Calculated properties

Formula	System	Functional	Remark	Base-10 logarithm of the forward reaction rate (s⁻¹ per vacant site) for the gaseous reactant at 1 Torr and 100 °C	Base-10 logarithm of the forward reaction rate (s⁻¹ per vacant site) for the gaseous reactant at 1 Torr and 200 °C	Base-10 logarithm of the forward reaction rate (s⁻¹ per vacant site) for the gaseous reactant at 1 Torr and 300 °C	Base-10 logarithm of the forward reaction rate (s⁻¹ per vacant site) for the gaseous reactant at 1 Torr and 400 °C	Decadic logarithm of the unimolecular rate constant (s⁻¹) for reaction of the adsorbed complex at 100 °C	Decadic logarithm of the unimolecular rate constant (s⁻¹) for reaction of the adsorbed complex at 200 °C
α-cristobalite SiO2(101) with 4.9 single silanols per nm²	reaction O-Si(SiCl3)Cl2* + NH3 → O-SiCl2(NH2)* + SiHCl3 (co-reactant's ligand exchange; following O-H* + Si2Cl6 → O-Si(SiCl3)Cl2* + HCl; the grafted Si is bonded to one O of the surface; SiCl3 = trichlorosilyl), 1.63 nm² cell	transition-state theory on r2SCAN+rVV10	this method missed its lab check on barriers	-6.3	-4.8	-3.7	-3.0	-3.0	0.3